crystal & symmetry & system & method & remark & result & lab value \\
\hline
ordered W0.5Mo0.5SeTe & P-6m2, No. 187 & - & PET-OMat-S+D3(BJ) (machine-learned potential) & - & shear modulus (Hill average) 34.87 GPa; Young's modulus (Hill average) 86.34 GPa; elastic constant C11 156.6 GPa; elastic constant C12 44.88 GPa; elastic constant C13 18.01 GPa; elastic constant C33 68.74 GPa & - \\
CaCO3 & Pnma & +1.6% biaxial strain in the (001) plane & DFT (r2SCAN) & - & calculated band gap 5.51 eV & - \\
ordered InGa0.5Al0.5O3 & Cm, No. 8 & -1.2% equibiaxial strain in (100) & HSE06@PBE & - & calculated smallest direct gap 3.510 eV & - \\
SiH & P-3m1, No. 164 & -2% equibiaxial strain in (0001) & r2SCAN+D3(BJ) & - & lowest optical phonon at the zone centre (negative if imaginary) 413.0 cm⁻¹ & - \\
TiRuBi2O6 & P4/mmm, No. 123 & - & SevenNet-0 (machine-learned potential) & - & volume 12.5 Å³/atom & - \\
Sr2FeOsO6 & Fm-3m & -1.5% biaxial strain in the (111) plane & DFT-PBE & doubtful & net magnetic moment 0.45 μB/atom & - \\
wurtzite GaN & P63mc, No. 186 & +3% (0001) biaxial strain, out-of-plane dimension fixed & HSE06@PBE & - & calculated band gap 2.40 eV & unstrained GaN (hexagonal, P63mc): band gap = 3.4 eV \\
Ta5N6 & P63/mcm & -0.5% uniaxial strain along [11-20] & DFT-PBE & - & calculated band gap 0.00 eV & - \\
ordered Zr0.75Ti0.25O2 & R-3m, No. 166 & - & rigid-ion Morse (force field) & - & volume 10.8 Å³/atom & - \\
TaCu2KSe4 & Ama2, No. 40 & +2% (010) biaxial strain, out-of-plane dimension fixed & DFT (r2SCAN) & - & energy relative to the unstrained cell 3.488 meV/atom; mean in-plane stress, positive in tension 1.139 GPa & - \\
ordered W0.5Mo0.5 & Cmme, No. 67 & +0.75% equibiaxial strain in (001) & DFT-PBEsol & - & density of states within about 0.2 eV of the Fermi level 0.549 states/eV per atom; mean Fermi velocity 7.387 10⁵ m/s; energy relative to the unstrained cell 2.322 meV/atom; mean in-plane stress, positive in tension 3.592 GPa & - \\
W3Ta2Ti & P2/m, No. 10 & +2.4% equibiaxial strain in (100) & optB88-vdW & - & volume 17.2 Å³/atom & - \\
kappa-AlFe3C & Pm-3m, No. 221 & - & DFT-PBEsol & - & density of states within about 0.2 eV of the Fermi level 0.984 states/eV per atom; spin polarisation near the Fermi level -53.01 %; largest spin moment on one atom 1.055 μB & - \\
InScO3 & P63/mmc, No. 194 & -3% equibiaxial strain in (10-10) & DFT-PBEsol & doubtful & energy relative to the unstrained cell 17.39 meV/atom & - \\
alpha-B6O & - & ε_[1-100] = +1.6%, uniaxial & DFT-PBEsol & - & lowest optical phonon at the zone centre (negative if imaginary) 369.7 cm⁻¹; mean electronic relative permittivity 5.836; long-wavelength refractive index (mean over directions) 2.416 & - \\
Li6SiWSe8 & P-42m, No. 111 & - & PET-OMAD-S (machine-learned potential) & - & bulk modulus 9 GPa & - \\